- Si, Ti_Si defect, charge -1, spin 1/2, about D2d symmetry, nucleus: Si with 4 Si at 2.33 to 2.36 Å, 3.89 Å from the atom with the most spin, mean of 8 alike: r²SCAN on HSE06 geometries (remark: sensitive to the k-mesh; the isotropic part lacks core polarization) isotropic ²⁹Si hyperfine parameter A_iso -37.4 MHz, anisotropic HF interaction constant b for ²⁹Si (defined by A∥ = a + 2b) -0.38 MHz